DFT results

At the r2SCAN+U level, SrW4O12 (space group Im-3m) shows a density of states at the Fermi level of 0.17 per eV per atom.

At the DFT (r2SCAN) level, Hf3AlC2 MAX phase (space group P63/mmc) shows a density of states at the Fermi level with spin-orbit coupling of 0.22 per eV per atom and an atomization energy per atom with SOC of 7.05 eV/atom.

According to DFT (r2SCAN), Ba6Pt3Ag (space group P21/m) has a distance between the nearest barium and platinum atoms of 3.09 Å and a distance between the nearest barium and silver atoms of 3.52 Å.

At the DFT (r2SCAN) level, Ta3PdAg (space group I4mm) shows an atomic volume of 17 Å³ per atom.

At the hybrid DFT (HSE06) level, SrFe2I8 (space group C2/m) shows a theoretical electronic band gap of 2.1 eV.

At the DFT (r2SCAN) level, CaRhGa2 (space group Cmcm) shows a Rh 4d orbital occupancy per atom of 8.5, a centroid of the occupied Rh 4d PDOS (EF = 0) of -2.51 eV, a Ga 4s orbital occupancy per atom of 1.2, a centroid of the occupied Ga 4s PDOS (EF = 0) of -6.47 eV, a Ga 4p orbital occupancy per atom of 2.3 and a centroid of the occupied Ga 4p PDOS (EF = 0) of -2.81 eV.

According to DFT (r2SCAN), barium yttrium ruthenate (space group Fm-3m) has a shear modulus of 83.7 GPa, a Young's modulus of 212 GPa, a Poisson ratio (ν) of 0.26, a calculated density of 6.40 g cm⁻³, a B of 149 GPa and a universal anisotropy factor AU of 0.30.

According to DFT (r2SCAN), La2Zn3In3 (space group Pmmm) has a La 5d contribution to N(EF) in states per eV per La atom of 0.97, a La 4f contribution to N(EF) in states per eV per La atom of 0.078, a Zn 3d contribution to N(EF) in states per eV per Zn atom of 0.009, an In 5s contribution to N(EF) in states per eV per In atom of 0.024 and an In 5p contribution to N(EF) in states per eV per In atom of 0.43.